DFT results

compound  symmetry  case  functional  remark  magnetic moment per atom [μ_B/atom]  expt.
intermetallic VPt5  Cmmm, orthorhombic  -  BEEF-vdW  -  0.14  -
EuAgSF  P4/nmm, tetragonal  -  BEEF-vdW  -  1.74  -
PdCo8  I4/mmm  +3% biaxial strain in the (001) plane  HSEsol  doubtful: the cells may be in different spin or electronic states, so their differences needn't come from the stated change  1.80  -
intermetallic TiPtAl2  Fm-3m, cubic  -  LDA  -  0.41  -
copper manganese iodide (Cu2MnI4)  I-42m, tetragonal  -  LDA  -  0.00  -
NbMoSeTe3  P3m1, trigonal  -  PBEsol+SOC  -  0.01  -
La2Co4Bi3As  Amm2  -  PBEsol  -  0.27  -
lithium iron fluoride (LiFeF4)  Cmmm, orthorhombic  +0.8% uniaxial strain along [100]  PBEsol  -  0.00  -
LiRuF6  P312  +1.2% biaxial strain in the (0001) plane  HSE06  -  0.38  -
gamma′-Ni3Al  Pm-3m  +1% uniaxial strain along [001]  vdW-DF2  -  0.17  unstrained Ni3Al (L12, Pm-3m): saturation moment per atom = 0.0575 μB
L21 MnRh2Ti  -  -  HSE06  -  1.25  -
Mn6Se4TeS  Cm, monoclinic  -  HSE06  -  2.50  -